Computed values

Task: estimate the PBEsol result for Sn incorporated on the Ni sublattice (Sn_Ni) in L12 Ni3Mn (site fraction 1/24) (remark: doubtful).
Answer: net spin magnetisation per cell 36.62 μB

Task: estimate the PBEsol result for Fe incorporated on the Cu sublattice (Fe_Cu) in 2H-CuScO2 (No. 194) (site fraction 1/8).
Answer: net spin magnetisation per cell 3 μB and maximum atom-resolved spin moment 2.633 μB

Q: What does r2SCAN give for neutral antisite Sb on the Se sublattice (Sb_Se) in CrSbSe (No. 198) (24-atom host supercell) (remark: doubtful: the moment doesn't fit the electron count, so bands are partly filled on this k-mesh)?
A: The net spin magnetisation per cell is 24.24 μB and the maximum atom-resolved spin moment is 3.202 μB.

Task: estimate the PBEsol result for As substituting for O in cubic SrTiO3 (Pm-3m) (1 in 24).
Answer: net spin magnetisation per cell 0.978 μB and maximum atom-resolved spin moment 0.292 μB

Q: What does r²SCAN+D3(BJ)-ATM give for a neutral vacancy on the Cd sublattice (V_Cd) in CdFr2Se2 (No. 72) (30-atom host supercell)?
A: The net spin magnetisation per cell is 2 μB and the maximum atom-resolved spin moment is 0.330 μB.

Task: estimate the r²SCAN+D4 result for In incorporated on the Mg sublattice (In_Mg) in Zn2MgS2Se (No. 8) (site fraction 1/6) (remark: doubtful: the moment doesn't fit the electron count, so bands are partly filled on this k-mesh).
Answer: net spin magnetisation per cell 0.889 μB and maximum atom-resolved spin moment 0.223 μB

Task: estimate the LDA result for Sb incorporated on the S sublattice (Sb_S) (site 1 of 2) in ordered ZnS0.5Te0.5 (No. 160) (site fraction 1/8) (remark: doubtful).
Answer: net spin magnetisation per cell 0.000 μB and maximum atom-resolved spin moment 0.000 μB

Task: estimate the r²SCAN+D3(BJ)-ATM result for O incorporated on the F sublattice (O_F) (3-fold site) in ThNa2F6 (No. 150) (site fraction 1/18).
Answer: net spin magnetisation per cell 1 μB and maximum atom-resolved spin moment 0.902 μB

Task: estimate the r2SCAN result for neutral interstitial Cs (Cs_i) in BiCs2Cl5 (No. 107) (32-atom host supercell).
Answer: net spin magnetisation per cell 1 μB and maximum atom-resolved spin moment 0.358 μB

Task: estimate the PBEsol result for Cu incorporated on the Cd sublattice (Cu_Cd) (site 4 of 4) in Cd6SeTe5 (No. 146) (site fraction 1/12) (remark: doubtful).
Answer: net spin magnetisation per cell 0.407 μB and maximum atom-resolved spin moment 0.066 μB

Task: estimate the HSE06 result for As substituting for Se (site 4 of 4) in LaSe2 (Pma2) (1 in 16) (remark: doubtful).
Answer: net spin magnetisation per cell 0.000 μB and maximum atom-resolved spin moment 0.000 μB

Task: estimate the mTASK result for Pb substituting for Ge in CaMnGe2O7 (C2) (1 in 6).
Answer: net spin magnetisation per cell 9 μB and maximum atom-resolved spin moment 3.176 μB